[scalar-relativistic PBE0] an isolated pair of neutral Se and Rh atoms, lowest electronic state found, relative to the separate atoms (remark: not checked against measurements): energy relative to the separated atoms at R = 1.3 Å = 38.62 eV, energy relative to the separated atoms at R = 1.4 Å = 22.73 eV, energy relative to the separated atoms at R = 1.5 Å = 12.66 eV, energy relative to the separated atoms at R = 1.6 Å = 6.224 eV, energy relative to the separated atoms at R = 1.8 Å = -0.380 eV, energy relative to the separated atoms at R = 2 Å = -2.692 eV
[scalar-relativistic CCSD(T)] isolated neutral N–Sb atom pair, lowest-lying state found, measured from the free-atom dissociation limit (remark: not checked against measurements): energy relative to the separated atoms at R = 1.6 Å = -2.018 eV, energy relative to the separated atoms at R = 1.8 Å = -3.518 eV